First-principles data

* rock salt AgCl (Fm3̄m): MACE-MPA-0 (machine-learned potential) E_form -0.5 eV per atom [observed: formation enthalpy = -127 kJ/mol (298.15 K)]
* AgNaSe (P4/nmm): SevenNet-0 (machine-learned potential) E_form -0.6 eV per atom
* NbTaNaKO₆ (R3), 1/1 superlattice: SevenNet-l3i5 (machine-learned potential) Hill-averaged shear modulus G_H 29.23 GPa, Young's modulus (Voigt–Reuss–Hill average) 81.87 GPa, elastic constant C11 228.9 GPa, elastic constant C12 107.2 GPa, elastic constant C13 86.52 GPa, elastic constant C33 214.4 GPa
* Bi₂Mg₂Ba (P3̄m1): LDA (remark: doubtful: it includes the strain energy of another functional's geometry) E_form -0.7 eV per atom
* TaAsP (P2/c), 2/2 superlattice: PBE density 9.226 g/cm^3, mean nearest-neighbor separation 2.533 Å, length of lattice vector a 7.693 Å, lattice constant b 6.730 Å, c-axis lattice parameter 9.173 Å, β (conventional cell) 119.6 degrees
* Nb₂ZrHfN₄ (Pmm2), 1/1 superlattice: PBE average volume per atom 11 Å³/atom
* CoCl₂, two-dimensional structure, bilayer, 180° twist, Cl above subsurface Cl: r²SCAN E_vac − E_VBM 6.7 eV
* bcc Fe (Im3̄m): PBEsol density 8.552 g/cm^3, mean nearest-neighbor separation 2.415 Å, length of lattice vector a 2.789 Å, Fe–neighbour distance averaged over the 8 closest atoms 2.415 Å [observed: density = 7.87 g/cm³ (α), a = 2.87 Å (approximate)]